Calculated properties

compound	symmetry	case	theory	remark	result
methane	I-43m, No. 217	at p = 2 GPa	r²SCAN+D3(BJ)	-	calculated direct band gap 8.847 eV
ZrAl3-type Pd3In	I4/mmm	-	MS2	doubtful: the average over energy may be far from the value at the Fermi level itself, and can even change the other way	density of states N(E) averaged over approximately E_F ± 0.2 eV 0.507 states/eV per atom
MoTiSiGe3	C2, No. 5	-	HSE06 hybrid DFT	-	lowest optical phonon frequency at Γ (imaginary shown as negative) 123.4 cm⁻¹
Rn	P63/mmc, No. 194	at p = 3 GPa	HSE06+D3	-	volume per atom 49.2 Å3/atom